{"formula": "C occupying one O site near the interface between (001)-oriented bixbyite In2O3 and an amorphous Al2O3 overlayer", "case": "distance to interface 1: 2.5 Å, bixbyite In2O3 side", "xc": "DFT-HSE06", "remark": "one site in one model; the defect moves or rebonds away from this site; includes a wider rearrangement of the stack; an unsure charge correction; this method missed its lab check", "thermodynamic charge transition level ε(+6/+2) above the valence-band maximum of bixbyite In2O3 [eV]": 2.26}